- AgVS2 [P63/mmc, #194]: WC calculated VBM–CBM gap 0.00 eV
- Fe2Ir4Cu3 [C2/m, #12]: DFT-r2SCAN calculated VBM–CBM gap 0.00 eV
- ordered Cd0.2Hg0.6Mg0.2Se [Imm2, #44]: EV93 optical transition energy (median) 3.769 eV
- Cd2Zn5Te7 [R3m]: DFT-PBEsol formation enthalpy -0.38 eV atom⁻¹